Computed values

At the ωB97X-D3(BJ) level, gaseous NF2 (name: nitrogen difluoride) shows a zero-point energy of 0.171 eV.

At the transition-state theory on rev-vdW-DF2//r2SCAN+rVV10 level, PCl3 adsorbed on amorphous SiO2 dried to 1.4 free OH per nm², with strained Si atoms exposed (1.45 nm² cell, gas at 10 Pa) (remark: not checked against measurements; one patch of a glass that a learned potential made; the slab has a lower form) shows a log10 of the equilibrium fractional coverage by the intact molecule, ignoring reactions (250 °C) of -7.7.

According to PBE0-D3(BJ)//ωB97X-D3(BJ), the gas-phase dissociative ionization e⁻ + Cu(nacnac)(PH3) → Cu(nacnac)⁺ + PH3 + 2 e⁻ (nacnac: N,N'-dimethyl-2,4-pentanediiminato) (remark: not checked against measurements) has a thermochemical threshold energy at 0 K of 7.77 eV.

At the DFT (PBEsol) level, the (7 -1 1) surface of Ir [Fm-3m, cubic] (unreconstructed, vicinal to (100)) (remark: not checked against measurements) shows a work function of 5.52 eV.